Computed values

| crystal | symmetry | theory | remark | transverse speed of sound in a polycrystal [km/s] | elastic Debye temperature [K] |
|---|---|---|---|---|---|
| Ba2 Pb1 Sr1 Te4 | P2/m | N12 | - | 1.773 | 173.2 |
| Fe1 O6 Ru1 Sr1 | P-31c | PBEsol | doubtful | 3.010 | 429.2 |
| K2PbCl4 | C2/m | PBEsol | - | 1.587 | 168.1 |
| F1 Ni1 O3 Sr2 | P4/nmm | r²SCAN | - | 3.245 | 454.8 |